Calculated properties

Within HSE06, K3Zn2SnF9 (space group P-3m1) is found to have a calculated minimum direct band gap of 4.73 eV, a calculated band gap including spin-orbit coupling of 4.47 eV and a calculated SOC-corrected minimum direct gap of 4.70 eV.

Within r²SCAN, K3SrCm2O6 (space group C2/m) is found to have a cell volume per atom of 17.3 Å³ per atom.

Within r2SCAN+rVV10, RbKFe2Se4 (space group C2) is found to have an effective mass of holes at 13° to the c-axis of 0.64 mₑ, a hole mass along the b-axis of 1.1 mₑ and a mh* (13° from a*) of 4.8 mₑ.

Within r²SCAN, Y2AgO4 (space group I4/mmm) is found to have a stiffness matrix element C11 of 348 GPa, a stiffness matrix element C12 of 161 GPa, a stiffness matrix element C13 of 39.9 GPa, a stiffness matrix element C33 of 228 GPa, a stiffness matrix element C44 of 4.6 GPa and a stiffness matrix element C66 of 123 GPa.

Within r²SCAN, Ba3ZnON2 (space group P4/mmm) is found to have a number of 5p electrons per barium atom in filled states of 5.9, a normalized first moment of the occupied Ba 5p projected density of states about the VBM of -12.66 eV, a number of 3d electrons per zinc atom in filled states of 9.9, a normalized first moment of the occupied Zn 3d projected density of states about the VBM of -6.95 eV, a number of 2p electrons per oxygen atom in filled states of 5.3 and a normalized first moment of the occupied O 2p projected density of states about the VBM of -2.71 eV.

LaCuO3 (space group P21/c) was studied in r²SCAN, where its main component Vzz of the EFG tensor at La equals -18.2 ×10²¹ V/m², its (Vxx − Vyy)/Vzz at the La site equals 0.44, its absolute value of the nuclear quadrupole coupling constant of lanthanum equals 90.8 MHz, its highest nuclear quadrupole resonance frequency of lanthanum equals 19.1 MHz, its main component Vzz of the EFG tensor at Cu equals -14.9 ×10²¹ V/m² and its (Vxx − Vyy)/Vzz at the Cu site equals 0.04.

Ba3CrS5 (space group P63/mcm) was studied in r²SCAN, where its g(EF) equals 0.066 per eV per atom.

Tl6MgBr8 (space group Fm-3m) was studied in r2SCAN+rVV10, where its energy above the convex hull equals 56 meV atom⁻¹, its cohesive energy per atom equals 2.91 eV per atom, its mass density equals 5.64 g/cm^3 and its formation energy per atom including spin-orbit coupling equals -0.986 eV per atom.

Hf2NbRh5 (space group Pbam) was studied in r²SCAN, where its enthalpy of formation equals -0.81 eV per atom.

Within r²SCAN, Ag5Al6 (space group C2/m) is found to have a reflectivity at 450 nm of 80 %, a reflectivity at 550 nm of 78 %, a reflectivity at 633 nm of 78 % and a reflectivity at 650 nm of 78 %.

Within r²SCAN, Pt2CuIn4 (space group R-3m) is found to have a 5d-projected local density of states at the Fermi level per eV per platinum atom of 0.24, a 3d-projected local density of states at the Fermi level per eV per copper atom of 0.096, a 5s-projected local density of states at the Fermi level per eV per indium atom of 0.090 and a 5p-projected local density of states at the Fermi level per eV per indium atom of 0.42.

In3Se4 (space group C2/m) was studied in r2SCAN+rVV10, where its stiffness matrix element C46 equals -2.2 GPa.